Simulation summary

Ge3MoZr4 [I4/mcm, no. 140]; PBEsol; lowest optical phonon at the zone centre (negative if imaginary): 92.41 cm⁻¹
SrTiV2O8 [C2/m]; AK13 (remark: doubtful); mean electron effective mass: 1.35 m_e
ordered Tl2Cd0.5Hg0.5SiSe4 [P-42m, no. 111]; GW (G0W0@r²SCAN); onset of strong absorption (10 per μm): 2.625 eV; reflectance at 589 nm: 27.15 %; refractive index at 589 nm: 3.176; refractive index at 193 nm: 1.805; extinction coefficient at 193 nm: 2.000
ordered NbSe0.5S0.5 [Cm, no. 8]; r2SCAN; shortest distance from Se to its first shell of neighbours: 2.556 Å; longest distance from Se to its first shell of neighbours: 2.702 Å
GaN5Sc2Y2 [R-3m, no. 166]; PBEsol; elastic constant C33: 379.3 GPa; elastic constant C44: 99.82 GPa; Poisson's ratio (Hill average): 0.279; longitudinal speed of sound in a polycrystal: 7.587 km/s; transverse speed of sound in a polycrystal: 4.203 km/s; elastic Debye temperature: 608.3 K
Ni7Pd2 [P-62m, no. 189]; HSE06 (remark: doubtful: the cell isn't fully relaxed); calculated band gap: 0.00 eV
AlGaInSb3 [I4mm, no. 107]; PET-MAD-S 1.6 (machine-learned potential); shear modulus (Hill average): 26.17 GPa; Young's modulus (Hill average): 67.48 GPa; elastic constant C11: 96.07 GPa; elastic constant C12: 62.39 GPa; elastic constant C13: 23.32 GPa; elastic constant C33: 82.33 GPa
CuFe3 [Pm-3m, no. 221]; PBEsol (remark: doubtful); shear modulus (Hill average): 83.19 GPa; Young's modulus (Hill average): 214.5 GPa; Poisson's ratio (Hill average): 0.289; longitudinal speed of sound in a polycrystal: 5.640 km/s; transverse speed of sound in a polycrystal: 3.070 km/s; elastic Debye temperature: 460.3 K